Computed values

CHCHCHCHCH(ads) → CHCHCCHCH(ads) + H(ads) on Al-terminated θ-phase CuAl2(001) by harmonic transition-state theory on RPBE//rev-vdW-DF2 → base-10 logarithm of the forward reaction rate constant in s⁻¹ at 200 °C 4.1, base-10 logarithm of the forward reaction rate constant in s⁻¹ at 300 °C 5.8, base-10 logarithm of the forward reaction rate constant in s⁻¹ at 400 °C 6.9, log10 of the reverse rate constant in s⁻¹ at 300 °C, per site at unit coverages 4.4
V_O + 2 F near the a-HfO2/a-In2O3 interface, distance from interface 1 into the amorphous In2O3: 2.4 Å by r2SCAN meta-GGA (remark: one site in one model; a lower structure may be missing; not checked against measurements) → dissociation energy into 2 separate interstitial F atoms 5.8 Å into amorphous In2O3 (positive if bound), Fermi level at the valence band maximum of amorphous In2O3 -0.24 eV, F binding energy, positive when bound, referenced to 2 separate F_i 5.8 Å into a-In2O3, EF at mid-gap of a-In2O3 1.63 eV, binding energy, positive = bound, referenced to 2 separate F interstitial atoms 5.8 Å into the amorphous In2O3, at EF = EC(a-In2O3) 1.63 eV
monoclinic HfO2, interstitial molybdenum, total magnetic moment 1 μB for q = +3 and 2 μB for q = +2, metastable configuration at q = +2 by HISS (remark: this method missed its lab check) → E(3+/2+) - E_VBM 3.68 eV, E_CBM - E(3+/2+) 2.90 eV
second intermediate in the aqueous cleavage of the Si-C bond of SiF3-CH3 (a cluster model of a low-k organosilicate) by HF2⁻, 6 further explicit waters, etchant at 1 mol/L, associative path; at this point: adduct by ωB97M-V/SMD//B3LYP-D4 → bond order (Wiberg) of the Si–C linkage to the departing fragment 0.71, IAO charge on the central Si atom 1.89 e, charge of the departing C atom in the intrinsic atomic orbital basis -0.93 e
monoclinic (P21/c) Hf0.5Zr0.5O2 with Y on 18.8% of the cation sites and compensating vacancies on 4.69% of the O sites, stress-free, one quasi-random Hf13Zr13Y6O61 cell by HSE06 on r2SCAN+rVV10 geometries (remark: not checked against measurements) → calculated band gap Eg (counting any defect levels) 5.21 eV
N/Ru(0001) with 11.9 N atoms nm⁻² adsorbed on the originally clean surface, removal of one surface atom as Ru(g), 0.76 nm² surface cell by r2SCAN+rVV10 (remark: not checked against measurements; a rebuilt layer, which a real surface needn't reach; an upper bound) → removal energy at the easiest site found, with any ligands taken from the surface 8.11 eV
tetragonal (P42/nmc) ZrO2 with Co on 3.12% of the cation sites and compensating vacancies on 1.56% of the O sites, stress-free, one quasi-random Zr31CoO63 cell by DFT-LDA (remark: the same calculation in r2SCAN+rVV10 missed its lab check) → ⟨ε^S⟩, static relative permittivity 39.3, lowest eigenvalue of the clamped static dielectric tensor 21.2, intermediate principal value of the clamped static dielectric tensor 47.8, highest principal static relative permittivity at constant strain 48.8
O2Zr [#29], ruthenium substituting for zirconium by r2SCAN meta-GGA → shortest Ru–O bond length, q = +4 1.74 Å, off-centre displacement of the Ru atom at charge +4 0.32 Å, shortest Ru–O bond length, q = +3 1.74 Å, off-centre displacement of the Ru atom at charge +3 0.27 Å, shortest Ru–O bond length, q = -1 2.02 Å, off-centre displacement of the Ru atom at charge -1 0.28 Å
formation of 2 O* from surface-bound O2 on the (111) facet of Rh with CH2CHCH2 already adsorbed at an areal density of 2.0 nm⁻², surface cell area 1.01 nm² by harmonic transition-state theory on optB88-vdW//rev-vdW-DF2 (remark: the same calculation in rev-vdW-DF2 missed its lab check on clean surfaces' barriers) → base-10 logarithm of the forward reaction rate constant in s⁻¹ at 200 °C 12.5, base-10 logarithm of the forward reaction rate constant in s⁻¹ at 300 °C 12.6, base-10 logarithm of the forward reaction rate constant in s⁻¹ at 400 °C 12.7, log10 of the reverse rate constant in s⁻¹ at 300 °C, per site at unit coverages -10.4
the gas-phase reaction GeCp2 + H2O → GeCp(OH) + CpH by ωB97M-V//PBE0-D3(BJ) (remark: not checked against measurements; the barrier from the reactants' complex may be much higher) → apparent enthalpy barrier of the single step at 298 K, relative to infinitely separated reactants 50.1 kJ/mol, ΔG‡ (298 K, 1 bar), one step, relative to separated reactants 98 kJ/mol, ΔG‡ (500 K, 1 bar), one step, relative to separated reactants 131 kJ/mol, ΔG‡ (700 K, 1 bar), one step, relative to separated reactants 164 kJ/mol
a-SiO2 slab with 4.1 surface OH per nm², reaction PhCOOH → C7H5O2* + H* (by O-H scission, opening one of the surface's Si-O bonds; PhCOOH = benzoic acid), 1.45 nm² supercell by optB88-vdW//r2SCAN+rVV10 (remark: r2SCAN+rVV10 missed its lab check on barriers; one patch of a glass that a learned potential made; the slab has a lower form) → energy barrier with respect to the adsorbed state 1.27 eV, transition-state energy relative to the separated reactants -0.36 eV
P42/nmc-phase ZrO2 whose cation sites are 6.25% Dy and whose O sites are 1.56% vacant, the vacancies compensating the dopant, cell and ions relaxed to zero stress, single Zr30Dy2O63 SQS cell by HSE06 hybrid DFT (remark: the same calculation in r2SCAN+rVV10 missed its lab check) → ⟨ε^S⟩, static relative permittivity 44.0, lowest eigenvalue of the clamped static dielectric tensor 21.0, intermediate principal value of the clamped static dielectric tensor 54.4, highest principal static relative permittivity at constant strain 56.5
Si40C44H60 model of a-SiC:H at 42 at% H, reaction Si-Si + H2 → Si-H + H-Si of one molecule with one Si-Si bond, at one 2.28 Å bond picked as typical, with the attacked Si bonded to 2 C and 2 Si, and the leaving Si to 3 C and 1 Si at angles of 103°, 112° and 117° to the bond, at the transition state by r2SCAN+rVV10 (remark: the glass is a bond-switching model; other bonds change too; leaves out any barrier to the bond's final parting) → imaginary vibrational frequency with the remaining glass atoms frozen 911 cm-1, distance of the leaving Si from the Si under attack 2.56 Å, separation between the Si under attack and the incoming molecule's attacking H 1.66 Å, distance between the molecule's attacking and transferred hydrogen atoms 1.31 Å, distance d(Si–H) between the leaving and transferred atoms 1.72 Å
the gas-phase dissociation MoO(NMe2)2⁺ → Mo(NMe2)2⁺ + O by ωB97M-V//ωB97X-D3(BJ) (remark: not checked against measurements) → dissociation energy D_0 6.21 eV
gaseous SiF2(SMe), name: difluoro(methanethiolato)silicon by binary-encounter-Bethe (BEB) theory on Hartree-Fock orbitals with an ωB97M-V threshold (remark: not checked against measurements) → peak electron-impact TICS 10.3 Å², electron ionization (EI) cross-section peak energy 80 eV
aqueous-phase peracetic acid oxidation of the Ge-Si bond in a Ge(SiH3)F2-SiH3 cluster representing SiGe, multistep oxidation in 1 M etchant with 3 extra explicit solvent waters by ωB97M-V/SMD//B3LYP-D4 (remark: this method missed its lab check) → ΔG of the reactant complex vs. separated reactants (25 °C) 19.3 kJ/mol, free energy of TS1 (Si–O formation with H transfer) relative to the isolated reactants at 25 °C 51.9 kJ/mol, relative Gibbs free energy of Int1 (bond unbroken, 25 °C, separated reactants = 0) 32.8 kJ/mol, ΔG of IM2 relative to isolated reactants at 25 °C (bond broken, vacated site empty) 34.3 kJ/mol, Gibbs energy of the third transition state relative to the separated reactants (Ge-O forms, O-O breaks and H transfer, 25 °C) 63.4 kJ/mol, ΔGPC relative to isolated reactants (T = 25 °C) -436.8 kJ/mol